crystal	space group	case	method	remark	result
MnP-type PdSi	Pnma, no. 62	uniaxial [001] strain of -3.6%	hybrid DFT (HSE06)	-	density of electronic states g(E) within roughly 0.2 eV on either side of the Fermi level 0.177 states/eV per atom; E_strain 8.577 meV/atom; uniaxial stress (+ tensile, − compressive) -4.871 GPa
CdBe3S3Se	Pmm2	-1.5% uniaxial strain along [100]	DFT (PBEsol)	without LO-TO splitting	highest-frequency Γ mode without LO–TO splitting 618 1/cm
In4SiGe3O14	R-3m, no. 166	-	MACE-MPA-0 (machine-learned potential)	-	formation energy from the elements -1.9 eV per atom
indium gallium aluminum arsenide In4GaAl3As8	P-4m2, no. 115	-	DFT (PBEsol)	-	bulk modulus B 63 GPa
Ba2CN2O	R-3m, no. 166	keeping the Sr2CN2O lattice	hybrid DFT (HSE06)	-	calculated band-gap energy 3.8 eV
hafnium tin oxide Hf3SnO8	C2/m, no. 12	-	hybrid DFT (HSE06)	-	calculated Eg^dir 4.511 eV
calcium bismuth oxide CaBi2O6	P-31m, no. 162	-	DFT (PBEsol)	-	atomic volume 15 Å³/atom
LaGaAl	P-6m2	-	hybrid DFT (HSE06)	-	formation energy from the elements -0.7 eV per atom
Cu-Rh-Al compound CuRh2Al	Fm-3m, no. 225	-	RPA@PBEsol	doubtful: it includes the strain energy of another functional's geometry	formation energy from the elements -0.5 eV per atom
Ge5Si3	Cm, no. 8	biaxially strained by +2% in the (010) plane, cell otherwise fixed	hybrid DFT (HSE06)	-	average nearest-neighbor distance ⟨dNN⟩ 2.438 Å; shortest Si–X distance (X in the first shell) 2.428 Å; distance from Si to its farthest first-shell neighbor 2.457 Å
hafnium thorium chloride HfThCl8	I-4m2, no. 119	-	DFT (r2SCAN)	-	static relative permittivity 14
Cs2LiSbBr6	Fm-3m	-	hybrid DFT (HSE06)	-	atomic volume 35 Å³/atom
Zr2MoWGe4Si4	C222, no. 21	-	WC	-	density of electronic states g(E) within roughly 0.4 eV on either side of the Fermi level 0.260 states/eV per atom
In4Ga3P3As4	R3m, no. 160	uniaxial [0001] strain of -3%	DFT (PBEsol)	-	calculated Eg^dir 0.186 eV
Al5As2Sb3	I-4m2, no. 119	-1% isotropic strain within the (001) plane	DFT (r2SCAN)	-	E_strain 1.688 meV/atom; mean in-plane normal stress in the tension-positive convention -1.022 GPa
La4Y2SnSiC2	I4/mmm, no. 139	-	DFT (PBEsol)	-	transverse wave speed cT in a polycrystalline solid 2.811 km s⁻¹; Debye temperature from elastic wave velocities 316.2 K